Computed values

isolated Ir atom on substrate-free 1H-MoS2 single layer with a through-thickness S divacancy, one S atom missing from each face at the same lateral site by HSE06+rVV10 on r2SCAN+rVV10 geometries (remark: the same calculation in r2SCAN+rVV10 missed its lab check) → Eb at the lowest-energy site, relative to the free atom (positive = bound) 5.32 eV, transition-state energy relative to the isolated atom, for passage through the sheet -3.57 eV, energy relative to an adatom on the pristine sheet at its deepest site -2.29 eV, energy change from an adatom on the pristine sheet to the transition state for crossing the sheet -0.55 eV